Computed values

Cd3ZnS3Se [P3m1] by MACE-MPA-0 (machine-learned potential) -> lowest optical phonon at the zone centre (negative if imaginary) 29.22 cm⁻¹
rhombohedral Ba3P2Se8 [R-3m, no. 166] by r2SCAN+D3(BJ)-ATM (remark: doubtful) -> mean electronic relative permittivity 6.402, long-wavelength refractive index (mean over directions) 2.530